DFT results

outward migration of N at the FM Co(0001) surface, least tightly bound of 5 adsorbed N per cell (10.5 per nm²), returning to its most stable surface site from its most stable site up to 2.15 Å below, with the others kept on the surface by BEEF-vdW + harmonic transition-state theory on rescaled rev-vdW-DF2 geometries and vibrations (remark: not checked against measurements; metastable, as a structure with another adatom moved lies lower; a lower route may have been missed) → log10 of the rate constant in s⁻¹ (200 °C) 2.7, log10 of the rate constant in s⁻¹ (300 °C) 4.5, log10 of the rate constant in s⁻¹ (400 °C) 5.7
reaction intermediate for cleavage of the Si–O bond in Si(OSiH3)F2-OSiH3 (SiO2 cluster model) by H3PO4 in aqueous solution, no further explicit waters, etchant at 1 mol/L, associative path; at this point: adduct by ωB97M-V/SMD//B3LYP-D4 → Si-O Wiberg bond order (bond to the leaving group) 0.67, intrinsic atomic orbital charge on the central Si 1.98 e, intrinsic atomic orbital charge on the leaving O -1.00 e
the second transition state in the aqueous cleavage of the Si-Ge bond of SiH2(GeH3)-GeH3 (a cluster model of SiGe) by OH⁻, no further explicit waters, etchant at 1 mol/L, associative path; at this point: Si-Ge breaks by ωB97M-V/SMD//B3LYP-D4 → Si-Ge Wiberg bond order (bond to the leaving group) 0.39, intrinsic atomic orbital charge on the central Si 0.78 e, intrinsic atomic orbital charge on the leaving Ge -0.21 e
MgZnO2 (Pmc21), Gd on Mg's site, an ordered alloy, with the pure elements as reservoirs by r²SCAN with HSE06 band edges (remark: the guest's 4f shell is frozen; not checked against measurements) → formation energy with Fermi level in mid gap -2.01 eV, most stable charge with Fermi level in mid gap 1 e
c-Ge (Fd-3m) at a substitutional Be doping level of 6.8×10²⁰ cm⁻³ (atomic fraction 1.56%), periodic dopants in the neutral charge state, undoped r2SCAN lattice vectors, spin-orbit effects omitted, bottom of the conduction band taken at L by r2SCAN meta-GGA (remark: not checked against measurements) → dopant scattering potential for holes (rms matrix element times cell volume, between states 0.55 Å⁻¹ apart and 0.38 eV from the band edge) 62 eV Å³
trigonal yttrium oxyfluoride, Ni_i center by DD-RSH-CAM → distance from the Ni atom to its nearest neighbour, O (charge +4) 2.01 Å, distance from the Ni atom to its nearest neighbour, O (charge +2) 2.15 Å, distance from the Ni atom to its nearest neighbour, O (charge +1) 2.04 Å, distance from the Ni atom to its nearest neighbour, O (charge -1) 2.05 Å, distance from the Ni atom to its nearest neighbour, O (charge -2) 2.07 Å
inward diffusion of F at the Sc-terminated ScSi(010) surface, axes c < a < b, the most weakly bound atom of an adsorbed layer of 5.2 F atoms/nm² (3 per cell), with the others left on the surface, from its most stable site on the surface to that up to 2.15 Å deep by rev-vdW-DF2 (remark: not checked against measurements; a lower route may have been missed; the saddle leads to a state with another adatom moved) → overall barrier (without zero-point energy) 2.92 eV, zero-point correction to the barrier 0 eV, rate prefactor (300 °C) 5.6e+11 s⁻¹
uncovered (0001) face of ruthenium, band of the symmetric N-C stretch of CH3 bonded to N (one mode per cell) at the reacting site before the step NMe2* → MeN=CH2* + H* (earlier: NMe2 is adsorbed alone), 1.0 nm² per periodic cell by rev-vdW-DF2 (remark: not checked against measurements) → infrared intensity (per cell, field normal to the surface) 5.1 km/mol